{"formula": "anatase TiO2", "sg": "I41/amd", "xc": "r²SCAN", "density [g/cm³]": 3.88, "cohesive energy per atom [eV per atom]": 6.78, "observed": "density = 3.84 g/cm³ (anatase), cohesive energy = 6.5625 eV per atom (anatase, 0 K)"}
{"formula": "YGeTe", "sg": "P4/nmm", "xc": "r²SCAN", "remark": "with most of the surface rearranged", "average surface energy γ_avg of the Wulff particle [J m⁻²]": 0.30, "Wulff area fraction of the main facet family [%]": 37, "flatness of the Wulff polyhedron": 1.43, "Wulff shape elongation": 1, "ECS sphericity": 0.91, "E_f of a 5 nm nanoparticle [eV per atom]": -0.958}
{"formula": "Sc5Pt26Te10", "sg": "I4", "xc": "r²SCAN", "ΔEf [eV per atom]": -0.7}
{"formula": "CdSiAsP", "sg": "I212121", "case": "(0 1 3)-oriented surface", "xc": "r²SCAN+rVV10", "E_surf [J m⁻²]": 0.9}